Simulation summary

LDA gives HgGeS (space group P3m1) (+2.4% biaxial strain in the (0001) plane) (remark: doubtful: it relaxed to a cell whose proportions differ from the given one's by over 8%) a frequency of the lowest Γ-point optical mode (negative values denote imaginary frequencies) of 40.01 1/cm. PBEsol predicts that ZrRuAl2 (space group Cmcm) has a frequency of the lowest Γ-point optical mode (negative values denote imaginary frequencies) of 42.90 1/cm. PBEsol gives epsilon-Ti2N (space group P42/mnm) (-0.75% uniaxial strain along [110]) a frequency of the lowest Γ-point optical mode (negative values denote imaginary frequencies) of 78.66 1/cm. HSE06 predicts that Sc4InAl (space group P-6m2) (+3% shear strain between [0001] and [1-100]) has a frequency of the lowest Γ-point optical mode (negative values denote imaginary frequencies) of 82.24 1/cm. MACE-MPA-0 (machine-learned potential) gives LiNbS3 (space group R3c) a frequency of the lowest Γ-point optical mode (negative values denote imaginary frequencies) of 52.10 1/cm. PET-OMAD-S (machine-learned potential) predicts that Zr4RuCu (space group Cmmm) has a frequency of the lowest Γ-point optical mode (negative values denote imaginary frequencies) of 89.99 1/cm. HSE06 predicts that TiPd7 (space group I4/mmm) has a frequency of the lowest Γ-point optical mode (negative values denote imaginary frequencies) of 103.4 1/cm. PBEsol predicts that YRhZn (space group Cmcm) has a frequency of the lowest Γ-point optical mode (negative values denote imaginary frequencies) of 107.4 1/cm, a λ_ep of 0.316 and a mean free path l_e of conduction electrons at 300 K of 7.410 nm. r2SCAN predicts that Cs2AuBr (space group R-3m) has a frequency of the lowest Γ-point optical mode (negative values denote imaginary frequencies) of 43.71 1/cm. r2SCAN gives Ag4Al3 (space group Immm) ((001) in-plane biaxial strain of -1%) a frequency of the lowest Γ-point optical mode (negative values denote imaginary frequencies) of 58.19 1/cm. PBEsol predicts that Ba6NaCd2In3 (space group Immm) (+2% biaxial strain in the (010) plane) has a frequency of the lowest Γ-point optical mode (negative values denote imaginary frequencies) of 21.38 1/cm. HSE06 predicts that Mg3Rh2Cu (space group P4/mmm) has a frequency of the lowest Γ-point optical mode (negative values denote imaginary frequencies) of 101.6 1/cm. PET-MAD-S 1.6 (machine-learned potential) gives Ba2Cu2In (space group Immm) a frequency of the lowest Γ-point optical mode (negative values denote imaginary frequencies) of 68.53 1/cm. r2SCAN predicts that ordered Sc1.5Ga0.5YN3 (space group P3m1) (lattice parameters set to Sc3In2GaN6 values) has a frequency of the lowest Γ-point optical mode (negative values denote imaginary frequencies) of 56.83 1/cm, a mean high-frequency relative permittivity of 6.085, a polarization-averaged long-wavelength refractive index of 2.467 and an optical birefringence (extraordinary minus ordinary) of -0.009. PBEsol gives NbRh3Cd2 (space group P4/mmm) a frequency of the lowest Γ-point optical mode (negative values denote imaginary frequencies) of 93.82 1/cm. PBEsol predicts that HfZrAg (space group I4mm) has a frequency of the lowest Γ-point optical mode (negative values denote imaginary frequencies) of 111.8 1/cm, a phonon-induced electrical resistivity parallel to the basal plane at 300 K of 23.18 μΩ cm, a c-axis electron-phonon resistivity at 300 K of 16.93 μΩ cm, a λ_ep of 0.272 and a mean free path l_e of conduction electrons at 300 K of 9.330 nm. rVV10 predicts that Ge2Bi2S2Te3 (space group R3m) has a frequency of the lowest Γ-point optical mode (negative values denote imaginary frequencies) of 27.76 1/cm. PET-MAD-S 1.6 (machine-learned potential) gives ScPt2Zn3 (space group P6/mmm) ((0001) in-plane biaxial strain of -0.5%) a frequency of the lowest Γ-point optical mode (negative values denote imaginary frequencies) of -31.88 1/cm. PET-OMAD-S (machine-learned potential) gives BeZn2STe2 (space group P63mc) ((11-20) in-plane biaxial strain of -3%) a frequency of the lowest Γ-point optical mode (negative values denote imaginary frequencies) of 24.84 1/cm. PBEsol predicts that TlInCd2F4Cl2 (space group I4mm) has a frequency of the lowest Γ-point optical mode (negative values denote imaginary frequencies) of 45.69 1/cm, a mean high-frequency relative permittivity of 3.774 and a polarization-averaged long-wavelength refractive index of 1.943. PBEsol predicts that ordered Y2In0.5Al0.5 (space group P-6m2) has a frequency of the lowest Γ-point optical mode (negative values denote imaginary frequencies) of 68.03 1/cm. B3LYP gives CsIrSe2 (space group P63/mmc) a frequency of the lowest Γ-point optical mode (negative values denote imaginary frequencies) of 28.46 1/cm. PET-OMat-S (machine-learned potential) predicts that Zr2AlSi2 (space group C2/c) has a frequency of the lowest Γ-point optical mode (negative values denote imaginary frequencies) of 120.5 1/cm. CHGNet 0.3.0 (machine-learned potential) gives AlNi (space group R-3m) a frequency of the lowest Γ-point optical mode (negative values denote imaginary frequencies) of 122.9 1/cm. r2SCAN+D3(BJ) predicts that Se2Br (space group C2/m) (lattice parameters set to Se2Cl values) has a frequency of the lowest Γ-point optical mode (negative values denote imaginary frequencies) of 31.14 1/cm. HSE06 predicts that orthorhombic perovskite yttrium indium oxide has a frequency of the lowest Γ-point optical mode (negative values denote imaginary frequencies) of 56.07 1/cm. PBEsol gives ordered Na1.5Li0.5SrO2 (space group Cm) ((100) in-plane biaxial strain of -1%) a frequency of the lowest Γ-point optical mode (negative values denote imaginary frequencies) of 95.42 1/cm, a mean high-frequency relative permittivity of 3.426 and a polarization-averaged long-wavelength refractive index of 1.851. HSE06 predicts that ZrIn2Ga (space group I4/mmm) (at 1.5 gigapascals) has a frequency of the lowest Γ-point optical mode (negative values denote imaginary frequencies) of 91.61 1/cm. HSE06 gives In2Al4N5P (space group P3m1) a frequency of the lowest Γ-point optical mode (negative values denote imaginary frequencies) of 51.46 1/cm. PBEsol gives GaAl3N4 (space group R-3m) (+1.5% uniaxial strain along [1-100]) a frequency of the lowest Γ-point optical mode (negative values denote imaginary frequencies) of 140.5 1/cm, a Tr(κ_L)/3 at 300 K of 16.70 W m-1 K-1, a lattice contribution to the thermal conductivity normal to the c axis at 300 K of 19.96 W m-1 K-1, a lattice contribution to the c-axis thermal conductivity at 300 K of 10.18 W m-1 K-1 and a mean κ_lat of the monoisotopic crystal at T = 300 K of 16.79 W m-1 K-1. N12 predicts that HgPbS2 (space group P-4m2) (at 1 gigapascals) has a frequency of the lowest Γ-point optical mode (negative values denote imaginary frequencies) of 28.50 1/cm. HSE06 predicts that Sr4ZnIn (space group P4/mmm) (-2.4% uniaxial strain parallel to [001]) has a frequency of the lowest Γ-point optical mode (negative values denote imaginary frequencies) of 36.89 1/cm.